Calculations on chalcopyrite ZnSnP2 (space group I-42d) with an optimally tuned hybrid with spin-orbit coupling yield a calculated band gap Eg of 1.62 eV. In experiments on ZnSnP2 (I-42d), the band gap is 1.45 eV (chalcopyrite). With r2SCAN with the coupling to phonons, we obtain for HfTiN2 (space group R-3m) a linear specific heat coefficient at the r2SCAN level of 6.57 mJ/(mol K²).